Computed values

Task: estimate the r2SCAN+rVV10 result for the initially bare bixbyite In2O3(111) surface after replacement of 5.1 O/nm² with F (2 F per O replaced) (periodic surface cell, 1.78 nm² in area) (remark: a rebuilt layer, which a real surface needn't reach; from a provisional projection).
Answer: mean ICOHP per F-In bond, added F with 2 In neighbors -3.34 eV and ICOBI-derived mean bond order of F–In bonds formed by added F having 2 In in the first coordination shell 0.33